Computed values

Task: estimate the HSE result for an O vacancy holding one H in amorphous In-Si oxide (In:Si = 5:1) (mean over 5 sites with 2 In + 1 Si around the site, Fermi level at the conduction band minimum, against ½O2 and ½H2) (remark: a learned potential made the glass; not checked against measurements).
Answer: charged-state formation energy (q = +1) 3.24 eV

Q: What does GGA-PBEsol give for an ordered alloy with Ti substituting for 1 of 16 Mo atoms in molybdenum (Im-3m) (uncharged Mo<sub>15</sub>Ti ordered cell, symmetry Pm-3m)?
A: The average cell edge a reduced to the host unit cell is 3.129 Å.

Q: What does r²SCAN+rVV10 on rescaled PBEsol geometries give for the Sb impurity on the (111) surface of copper (Fm-3m) (with respect to substitutional Sb on a mid-terrace top-layer Cu site, unreconstructed stepped (332) surface with 11.7 Å wide terraces separated by close-packed, {111}-microfaceted B steps, one Sb every 7.6 Å along the step direction) (remark: not checked against measurements; sensitive to the k-mesh)?
A: The substitutional site energy at a step-edge Cu position is -0.46 eV, the substitutional site energy at a surface-layer Cu position at the step bottom is 1.15 eV, the relative energy of the step-bound adatom configuration (additional Cu atom taken at the bulk energy per atom) is -0.17 eV and the energy of the terrace adatom site, with the extra Cu atom at its bulk chemical potential is 0.53 eV.

Task: estimate the HSE06 at r²SCAN's lattice result for a Be–O defect pair (Be<sub>Al</sub>–O<sub>N</sub>) in 2H-aluminum nitride (charge 0, Cs symmetry, local vibrational mode: the only one, in a phonon gap) (remark: its lab check passed, but had no case like this).
Answer: harmonic wavenumber 594 cm⁻¹

Q: What does r²SCAN+rVV10 give for Al/Mo co-doped orthorhombic Pbcn HfO<sub>2</sub> with 6.25% Al and 3.12% Mo on the cation sites (relaxed lattice parameters and positions (zero stress), one Hf<sub>29</sub>Al<sub>2</sub>MoO<sub>64</sub> SQS, no configurational averaging)?
A: The cell volume normalised by the number of cation sites is 35.62 Å³.

Q: What does DD-PBE0 give for oxygen vacancy in amorphous In–Ga–Mg–O (In:Ga:Mg = 1:1:1) (remark: a learned potential made the glass; leaves out levels buried in the valence band)?
A: The site-to-site spread (SD) of the occupied defect Kohn-Sham eigenvalue, charge state 0 is 0.46 eV.

Task: estimate the r²SCAN result for a W–vacancy defect pair (W<sub>Hf</sub>–V<sub>O</sub>) in monoclinic hafnium oxide (O site with 3 Hf ligands, mean bond length 2.08 Å, net spin moment 2 μB when the charge is -2 and 1 μB when it is -3) (remark: the spin is unsure; such barriers missed their lab check, and real ones can be far lower).
Answer: E<sub>b</sub>,n (classical, CC diagram, q = -2 before capture) 0.03 eV and activation barrier for capture of an electron at charge -2, Marcus model 0.03 eV

Q: What does G0W0@ωB97X-D3(BJ)//ωB97X-D3(BJ) give for gaseous SiH(NHMe) (name: hydrido(methylamido)silicon)?
A: The binding energy of occupied level 7 counted down from the HOMO, degenerate levels counted once is 17.7 eV.

Task: estimate the B3LYP-D4/C-PCM with no outer waters result for aqueous [Cd(C3H2O4)(OH)(H2O)3]⁻ (distorted trigonal bipyramidal, singlet, ligand bound by 1 carboxyl O; ligand, in any protonation state: malonate).
Answer: largest harmonic wavenumber 3809 cm⁻¹

Q: What does r²SCAN+rVV10 give for layered hexagonal phase of GaN containing magnesium at 8.33% and tin at 8.33% of the cation sites, constrained to stay flat (relaxed lattice parameters and positions (zero stress), one Ga<sub>40</sub>Mg<sub>4</sub>Sn<sub>4</sub>N<sub>48</sub> SQS, no configurational averaging)?
A: The cell volume normalised by the number of cation sites is 22.80 Å³ and the lattice constant ratio (c/a) is 1.397.

Task: estimate the ωB97X-D3(BJ) result for an intermediate of the gas-phase ligand exchange Ru(CH2CHCH2)2(cod) + Al(CH3)3 → Ru(CH2CHCH2)(CH3)(cod) + Al(CH2CHCH2)(CH3)2 (singlet, with both the old and the new bonds; cod: 1,5-cyclooctadiene).
Answer: ΔS(298 K, 1 bar) relative to separated reactants -185.4 J/(mol K), d(Ru–Al) of the additional bond between the reactants 2.56 Å, Mayer bond index of the additional Ru–Al bond joining the two reactants 0.29 and net charge of the first reactant fragment from Hirshfeld population analysis 0.14 e

Q: What does r²SCAN give for Sc on Si's site next to interstitial H in 4H-SiC (P63mc) (4H polytype, charge -2, on the Si site with 4 C at 1.88 to 1.89 Å)?
A: The net Bader charge of one carbon atom located 3.5 Å from the centre of the defect is -2.73 e, the net Bader charge of one silicon atom located 3.9 Å from the centre of the defect is 2.73 e and the net Bader charge of one carbon atom located 4.2 Å from the centre of the defect is -2.73 e.

Q: What does r²SCAN+rVV10 give for graphene (free-standing) with a divacancy whose 4 rim atoms are N instead of C, plus one Cl atom (where the atom lands)?
A: The vertical distance from the central plane of the sheet is 2.33 Å, the Bader charge q on the Cl atom is -0.29 e, the local magnetic moment of Cl (PAW sphere) is 0.48 Bohr magnetons, the distance from the guest Cl to the nearest N atom in the sheet is 2.40 Å, the maximum atomic displacement in the sheet is 0.43 Å and the total magnetic moment μ<sub>tot</sub> (spin contribution) is 1 Bohr magnetons.

Q: What does HSE give for Si on Ga's site with added H near the interface of pseudomorphic Al0.25Ga0.75N on GaN(0001) (depth 3.6 Å in the GaN, Ga-polar (0001) face against Al<sub>0.25</sub>Ga<sub>0.75</sub>N, interface 1) (remark: one site in one model; the passivant doesn't stay bonded at the defect; not checked against measurements)?
A: The passivation reaction energy E<sub>r</sub> (products minus reactants) using H<sub>2</sub> molecules as the reference, with the Fermi level halfway between the GaN band edges is 1.21 eV.

Q: What does optB88-vdW//rev-vdW-DF2 give for the reaction Ni(EtCp)2(g) + 3/2 AlI3(g) → NiAl(s) + 1/2 AlI(g) + 7 C2H2(g) + 4 HI(g) (remark: this method missed its lab check, putting depositions too far uphill)?
A: The ΔE<sub>elec</sub> of reaction is 19.23 eV, the Gibbs free energy of reaction at 200 °C and 1 bar partial pressure of each gas is 11.43 eV, the Gibbs free energy of reaction at 300 °C and 1 bar partial pressure of each gas is 10.04 eV and the Gibbs free energy of reaction at 400 °C and 1 bar partial pressure of each gas is 8.65 eV.

Task: estimate the RPBE//rev-vdW-DF2 result for the reaction Co(EtCp)2* → Co(EtCp)* + (EtCp)* on Co/Si-terminated CoSi2(110) (remark: DFT didn't follow the whole path).
Answer: activation energy (E<sub>a</sub>) relative to the adsorbed reactant state 2.34 eV and transition-state energy referenced to the vapour-phase reactant 1.87 eV

Task: estimate the DD-r²SCAN result for Li on Zn's site in zinc-blende ZnSe (F-43m) (in its lowest form at each charge) (remark: not checked against measurements).
Answer: elastic dipole P at charge -1, Fermi level at the valence band maximum, with P<sub>ij</sub> = P δ<sub>ij</sub> (positive for expansion of the host) -0.4 eV

Q: What does LC-ωPBE-D3(BJ)/SMD//B3LYP-D4 give for H<sub>3</sub>PO<sub>4</sub>-assisted hydrolysis of the Si–O bond in the SiGe cluster model SiH<sub>2</sub>(GeH<sub>3</sub>)-OH in aqueous solution (with 3 extra explicit water molecules and 1 M etchant, via an associative route) (remark: this method missed its lab check; the change with temperature is unreliable)?
A: The log10 of the Eyring rate constant per bond (s⁻¹) at 80 °C and 1 M etchant is 3.1 and the log10 of the Eyring rate constant per bond (s⁻¹) at 160 °C and 1 M etchant is 3.2.

Task: estimate the HSE06 on r²SCAN geometries result for a Zn atom (neighbours O at 1.94, 1.99, 2.00 and 2.02 Å; nearest metal Zn at 3.04 Å; 2.17 Å from the defect) at an O vacancy (charge +2; the missing O was bonded to 2 Ga and 2 Zn; nearest metals Ga at 2.1 Å, Zn at 2.2 Å, Zn at 2.3 Å, Ga at 2.4 Å and In at 3.4 Å) in amorphous InGaZnO4 (cooled at 3 K/ps) (remark: such values missed their lab check; a learned potential made the glass).
Answer: ⁶⁷Zn C_Q 22.9 MHz and asymmetry parameter of the nuclear quadrupole interaction 0.26

Task: estimate the r²SCAN result for Fe migration by the vacancy mechanism in TaC (Fm-3m) (on Ta's site, paired with a vacancy of Ta) (remark: this method missed its lab check).
Answer: activation energy of diffusion at a fixed vacancy concentration 4.48 eV

Q: What does r²SCAN with HSE06 band edges give for a C interstitial (C<sub>i</sub>) in Zn<sub>4</sub>SeS<sub>3</sub> (P-43m) (chemically ordered alloy) (remark: a lower state may be missing; such peaks were too low in GaN)?
A: The vertical emission energy for radiative electron capture by the +1 state is 1.40 eV.

Task: estimate the HSE result for a N–N defect pair (N<sub>O</sub>–N<sub>O</sub>) in zircon-type ZrSiO<sub>4</sub> (charge +1, spin 1/2, about C1 symmetry, nucleus: N with 1 N at 1.36 Å, 1 Si at 1.78 Å and 1 Zr at 2.16 Å, part of the defect and with the most spin) (remark: a lower, rearranged state exists).
Answer: ¹⁴N principal hyperfine coupling constant (smallest in magnitude) -1.88 MHz, ¹⁴N A-tensor eigenvalue of intermediate magnitude -2.98 MHz, largest-magnitude principal component of the nitrogen-14 hyperfine interaction 89.3 MHz and core-polarization contribution to the ¹⁴N isotropic hyperfine coupling constant -30.3 MHz

Q: What does r²SCAN give for diffusion of the interstitial N along the coherent interface of C54 TiSi2(001) with O-terminated α-quartz SiO2(0001) (1:1 surface cell match, 0.1° rotation, SiO<sub>2</sub> strained by -2.9% and -3.4%, a < b < c setting) (remark: this method missed its lab check; an idealized interface)?
A: The activation energy for migration along [110] is 2.22 eV, the migration energy in the plane, orthogonal to [110] is 2.15 eV, the lowest-direction migration energy relative to bulk is 1.22 eV and the migration barrier in the easiest direction minus the bulk's, plus the segregation energy is -1.20 eV.

Task: estimate the optB86b-vdW on r²SCAN geometries result for vacancy-mediated migration of Cd in hafnium carbide (Fm-3m) (substituting for C, as a complex with a vacant C site) (remark: the same calculation in r2SCAN missed its lab check).
Answer: activation energy of diffusion at a fixed vacancy concentration 3.64 eV

Task: estimate the DD-PBE0 on HSE06 geometries result for Ir incorporated on the Si sublattice (Ir<sub>Si</sub>) in beta-silicon nitride (P6<sub>3</sub>/m) (charge 0, spin 1/2, about Cs symmetry, nucleus: Si with 4 N at 1.71 to 1.72 Å, 3.14 Å from the atom with the most spin).
Answer: site spin magnetisation (Voronoi-cell integration) 0.007 electrons

Q: What does rev-vdW-DF2 give for an ordered monolayer of the sulfonic acid C12H26O3S (R-SO3H → RSO3* + H*, R = dodecyl, H* on a surface anion) on bare rutile TiO2(110) (2.61 molecules per nm², 1 per cell) (remark: this kind of calculation missed its lab check; sensitive to the slab's thickness)?
A: The monolayer height, measured from the uncoated surface's highest atom to the molecules' highest atom with H omitted is 9.2 Å.

Task: estimate the DD-PBE0 result for interstitial H in amorphous SnO2 (mean over samples) (remark: a learned potential made the glass; the activation energy is too high, to judge by measurements on In-Ga-Zn oxides).
Answer: long-range migration barrier from the lowest-energy site, charge state +1 1.33 eV

Task: estimate the LAK on r²SCAN geometries result for an O atom (neighbours In at 2.08 Å (which has 5 O), In at 2.19 Å (5 O), In at 2.22 Å (4 O), In at 2.43 Å (5 O); 3.19 Å from the defect) at an O vacancy (charge +1; the missing O was bonded to 2 In and 1 Ga; nearest metals In at 1.8 Å, In at 2.2 Å, Ga at 2.8 Å, In at 3.2 Å and In at 3.5 Å) in amorphous In-Ga-Zn oxide (In:Ga:Zn = 10:1:1) (remark: a learned potential made the glass; it may ionize in a larger cell; this form is never the stable one in HSE06).
Answer: atomic s spin population ρ<sub>s</sub> in the PAW sphere 0.007 electrons and n<sub>p</sub>↑ − n<sub>p</sub>↓ within the atomic PAW sphere 0.081 electrons

Task: estimate the PBE0-D3(BJ) on r²SCAN+rVV10 geometries result for the reaction W-O + H2 → W-H + H-O of one molecule with one W-O bond in WO<sub>3</sub> with an amorphous structure (lowest among the bonds of this kind examined) (remark: barely checked against measurements; a learned potential made the glass; its cells are open ones, with large voids; probably about 0.2 eV too low, to judge by coupled cluster on molecules; the search is unsure in glasses with a metal; reducing the cations instead may be far more favourable; may be too high, as the bonds picked for it gave no value; the attacked bond doesn't fully break).
Answer: energy of the activated complex relative to the free gas and the bare glass 1.28 eV

Q: What does HISS give for hydrogen interstitial defect in amorphous Al-Sn-Zn oxide of metal composition Al:Sn:Zn = 1:2:4 (E<sub>F</sub> at the CBM, referenced to ½H<sub>2</sub>) (remark: a learned potential made the glass; not checked against measurements)?
A: The formation energy spread (1σ) over sites at charge +1 is 0.36 eV and the formation energy standard deviation across sites (charge -1, -1 state restricted to the hydride) is 0.41 eV.

Q: What does ωB97X-D3(BJ) give for the gas-phase Al(CH<sub>3</sub>)<sub>2</sub>Cl + NH<sub>2</sub> → Al(CH<sub>2</sub>)(CH<sub>3</sub>)Cl + NH<sub>3</sub> abstraction transition state (doublet pathway)?
A: The length of the breaking C–H bond is 1.34 Å, the Mayer bond order (MBO) of the C–H bond being broken is 0.52, the length of the developing nitrogen–hydrogen bond is 1.42 Å and the Mayer bond order of the incipient N···H bond is 0.34.

Q: What does r²SCAN with HSE06 band edges give for interstitial C in Al8SbAs7 (F-43m) (an ordered alloy) (remark: a lower state may be missing)?
A: The most positive stable charge is 1 e.